First-principles data

Task: estimate the PBEsol ΔSCF on r2SCAN geometries result for sulfur at the phosphorus position neighboring a vacant gallium site in gallium phosphide (GaP) (charge -2, atom: S with 3 Ga at 2.35 Å, part of the defect) (remark: such values missed their lab check, which had only other elements; one k-point can split like atoms by about 0.3 eV).
Answer: S 2p BE shift referenced to the sulfur-on-phosphorus defect with charge +1 -1.36 eV

Q: What does HSE06 ΔSCF on r2SCAN geometries give for S on As's site next to a vacancy of In in CuAu-I ordered InGaAs2 (P-4m2) (In and Ga in alternate (001) planes (the real alloy is mostly random), charge -2, atom: S with 2 Ga at 2.39 Å and 1 In at 2.58 Å, part of the defect) (remark: such values missed their lab check, which had only other elements; one k-point can split like atoms by about 0.3 eV)?
A: The S 2p BE shift referenced to the sulfur-on-arsenic defect with charge +1 is -1.09 eV.

Q: What does PBEsol ΔSCF on r2SCAN geometries give for sulfur at the nitrogen position neighboring zinc at the aluminum position in aluminum nitride (AlN) (charge 0, atom: S with 3 Al at 2.18 to 2.23 Å and 1 Zn at 2.25 Å, part of the defect) (remark: such values missed their lab check, which had only other elements)?
A: The S 2p BE shift referenced to the sulfur-on-nitrogen defect with charge +1 is -0.81 eV.

Q: What does r2SCAN ΔSCF give for niobium at the tungsten position neighboring a vacant tungsten site in 2H-tungsten disulfide (2H polytype, at the measured lattice, charge -1, atom: S with 1 W at 2.36 Å and 1 Nb at 2.40 Å, 2.4 Å from the defect) (remark: such values missed their lab check, which had only other elements)?
A: The S 2p BE shift vs. pristine crystal is -1.85 eV, the initial-state contribution to the S 2p core-level shift relative to the perfect crystal is -1.44 eV and the final-state contribution to the S 2p core-level shift relative to the perfect crystal is -0.41 eV.

Q: What does HSE06 ΔSCF on r2SCAN geometries give for sulfur at the arsenic position neighboring zinc at the gallium position in gallium arsenide (GaAs) (charge 0, atom: S with 3 Ga at 2.44 Å and 1 Zn at 2.50 Å, part of the defect) (remark: such values missed their lab check, which had only other elements; one k-point can split like atoms by about 0.3 eV)?
A: The S 2p BE shift referenced to the sulfur-on-arsenic defect with charge +1 is -0.39 eV.

Task: estimate the HSE06 ΔSCF on r2SCAN geometries result for S on C's site next to S on C's site in C (Fd-3m) (charge 0, atom: S with 1 S at 1.63 Å and 3 C at 1.72 Å, part of the defect) (remark: such values missed their lab check, which had only other elements; one k-point can split like atoms by about 0.3 eV).
Answer: S 2p BE shift referenced to the sulfur-on-carbon defect with charge +2 -5.44 eV

Q: What does PBEsol ΔSCF on r2SCAN geometries give for Mg on In's site next to S on P's site in zinc-blende InP (F-43m) (charge 0, atom: S with 1 Mg at 2.53 Å and 3 In at 2.62 Å, part of the defect) (remark: such values missed their lab check, which had only other elements; one k-point can split like atoms by about 0.3 eV)?
A: The S 2p BE shift referenced to the sulfur-on-phosphorus defect with charge +1 is -0.31 eV.

Q: What does HSE06 ΔSCF on r2SCAN geometries give for Na on Zn's site in zinc-blende ZnS (F-43m) (charge -1, atom: S with 3 Zn at 2.28 Å and 1 Na at 2.55 Å, 2.6 Å from the defect) (remark: such values missed their lab check, which had only other elements)?
A: The S 2p BE shift vs. pristine crystal is -1.01 eV.

Q: What does HSE06 ΔSCF on r2SCAN geometries give for hafnium at the silicon position neighboring sulfur at the oxygen position in alpha-quartz silica (charge 0, atom: S with 1 Si at 2.05 Å and 1 Hf at 2.37 Å, part of the defect) (remark: such values missed their lab check, which had only other elements)?
A: The S 2p BE shift referenced to the sulfur-on-oxygen defect with charge 0 is -0.49 eV.

Task: estimate the r2SCAN ΔSCF result for magnesium at the hafnium position neighboring sulfur at the oxygen position in monoclinic hafnium oxide (charge +2, on the O site with 3 Hf at 2.04 to 2.14 Å, atom: S with 2 O at 1.57 to 1.62 Å, 1 Mg at 2.34 Å and 2 Hf at 2.64 to 3.31 Å, part of the defect) (remark: such values missed their lab check, which had only other elements).
Answer: S 2p BE shift referenced to the sulfur-on-oxygen defect with charge 0 5.55 eV, S 2p BE shift due to initial-state effects, relative to the S-on-O defect at q = 0 5.10 eV and final-state component of the S 2p CLS (vs. S_O with q = 0) 0.45 eV